Sn7C (Pm), +1.8% shear strain between [001] and [010] by PBEsol → density of states within about 0.2 eV of the Fermi energy 0.224 states/eV per atom, E_strain 0.642 meV per atom, shearing stress 0.389 GPa
CaPt2B2C (I4/mmm), on the lattice of SrPt2B2C by HSE06 → density of states within about 0.2 eV of the Fermi energy 0.113 states/eV per atom